First-principles data

compound  functional  remark  result
decomposition of adsorbed CH2C(O)CHCO to adsorbed CH2C(CH)O and adsorbed CO on the Ru(0001) surface  harmonic transition-state theory on optB88-vdW//rev-vdW-DF2  the same calculation in rev-vdW-DF2 missed its lab check on barriers  log10 of the forward rate constant in s⁻¹ (200 °C) 4.2; log10 of the forward rate constant in s⁻¹ (300 °C) 6.0; log10 of the forward rate constant in s⁻¹ (400 °C) 7.2; log10 of the backward rate constant in s⁻¹ (300 °C, per site at unit coverages) 3.0
surface reaction MoO(CH3)Cl3* + H* ⟶ MoOCl3* + CH4* on the Mo(321) slab  harmonic transition-state theory on rev-vdW-DF2  this method missed its lab check on barriers; only an estimate, as no saddle converged; further bonds break past the saddle  log10 of the forward rate constant in s⁻¹ (200 °C, per site at unit coverages) 4.7; log10 of the forward rate constant in s⁻¹ (300 °C, per site at unit coverages) 6.3; log10 of the forward rate constant in s⁻¹ (400 °C, per site at unit coverages) 7.5; log10 of the backward rate constant in s⁻¹ (300 °C, per site at unit coverages) 3.7
the reaction RhCl(CO)2* + H* → Rh(CO)2* + HCl* on Rh(111)  harmonic transition-state theory on optB88-vdW//rev-vdW-DF2  the same calculation in rev-vdW-DF2 missed its lab check on barriers; no saddle, and the path may rise further  log10 of the forward rate constant in s⁻¹ (200 °C, per site at unit coverages) -1.6; log10 of the forward rate constant in s⁻¹ (300 °C, per site at unit coverages) 1.5; log10 of the forward rate constant in s⁻¹ (400 °C, per site at unit coverages) 3.6; log10 of the backward rate constant in s⁻¹ (300 °C, per site at unit coverages) 11.4